Computed values

rock-salt HgTe, r2SCAN-relaxed structure by LAK (remark: without dispersion, so weakly bound layers or chains may lie too far apart; the lattice has imaginary phonons at 295 K in one or more functionals) → average Fermi velocity 9.11 ×10⁵ m/s
FeB-type YPt in Pnma, r2SCAN structure, axes b < c < a by LAK → average Fermi velocity 4.99 ×10⁵ m/s
ZrIr3B4 in P63/m, r2SCAN-relaxed structure by LAK → average Fermi velocity 3.55 ×10⁵ m/s
KNb4O5F in P4/mmm, r2SCAN-relaxed structure by LAK → average Fermi velocity 4.99 ×10⁵ m/s
ScRe2 in P63/mmc, r2SCAN structure by GGA-PBEsol → average Fermi velocity 4.21 ×10⁵ m/s
BaPd2Sb2 in P4/nmm, r2SCAN-relaxed structure by LAK → average Fermi velocity 5.91 ×10⁵ m/s
LuPdGa in Pnma, r2SCAN-relaxed structure, b < a < c by LAK → average Fermi velocity 5.59 ×10⁵ m/s
LaPd2Sb2 in P4/nmm, r2SCAN-relaxed structure by LAK → average Fermi velocity 6.75 ×10⁵ m/s
TaIr in Pmma, r2SCAN structure, axes b < c < a by r²SCAN → average Fermi velocity 5.36 ×10⁵ m/s
TiCu2P in I41/amd, r2SCAN-relaxed structure by HSE → average Fermi velocity 4.20 ×10⁵ m/s
Pd5TlP in P4/mmm, r2SCAN-relaxed structure by LAK → average Fermi velocity 7.00 ×10⁵ m/s
fluorite-type PtIn2, r2SCAN-relaxed structure by r²SCAN with spin–orbit coupling → average Fermi velocity 11.7 ×10⁵ m/s
BaIrIn2 in Cmcm, r2SCAN cell and atomic positions, with b > c > a by GGA-PBEsol → average Fermi velocity 5.26 ×10⁵ m/s
Li4La3Ge4 in Immm, r²SCAN geometry, a < b < c setting by GGA-PBEsol → average Fermi velocity 4.16 ×10⁵ m/s
CaCu5-type YCu5 in P6/mmm, r2SCAN-relaxed structure by GGA-PBEsol → average Fermi velocity 6.58 ×10⁵ m/s
Lu2ReC2 in Pnma, r2SCAN-relaxed structure, b < a < c by HSE → average Fermi velocity 5.14 ×10⁵ m/s
Ba3Sn5 in Cmcm, r2SCAN-relaxed structure, b < a < c by HSE → average Fermi velocity 4.13 ×10⁵ m/s
TaCr2 in P63/mmc, r2SCAN structure by GGA-PBEsol → average Fermi velocity 2.52 ×10⁵ m/s
B2 TiOs, r2SCAN-relaxed structure by GGA-PBEsol → average Fermi velocity 7.87 ×10⁵ m/s
rock-salt NiH, r2SCAN-relaxed structure by r²SCAN → average Fermi velocity 4.84 ×10⁵ m/s
alpha-MoSi2 in I4/mmm, r2SCAN structure by r²SCAN with spin–orbit coupling → average Fermi velocity 6.40 ×10⁵ m/s
Zr5Sn3B in P63/mcm, r2SCAN-relaxed structure by LAK → average Fermi velocity 3.55 ×10⁵ m/s
Pd3TlH in Pm-3m, r2SCAN structure by r²SCAN with spin–orbit coupling → average Fermi velocity 6.50 ×10⁵ m/s
YRu4Sn6 in I-42m, r2SCAN-relaxed structure by HSE → average Fermi velocity 2.03 ×10⁵ m/s